We ran PBE on monoclinic Cd6 S3 Se1 Te2 (space group Cm, No. 8) (remark: doubtful: it includes the strain energy of another functional's geometry) and found that its enthalpy of mixing ΔH_mix from the Cm end members Cd₆S₅Se and Cd₆Te₅Se is 20.00 meV per atom.